- MgIr2O4 (Fd-3m), (111) surface: r2SCAN (remark: may be polar) surface energy per unit area 1.8 J/m^2
- TaRe₃C₂ (P6̄m2): r2SCAN shear modulus μ 208 GPa, Young's modulus 527 GPa